Al(CH3)3* → Al(CH3)2* + CH3* on the (110) face of IrAl, Al/Ir-terminated, with 2.9 PF3 nm⁻² preadsorbed, simulation cell of 1.02 nm² in the surface plane by r²SCAN+rVV10//rev-vdW-DF2 (remark: this method puts whole depositions too far uphill; a bond is so stretched that an adsorbate may be little more than its pieces; an adsorbed state may be short-lived) → reaction energy with each species adsorbed separately -0.56 eV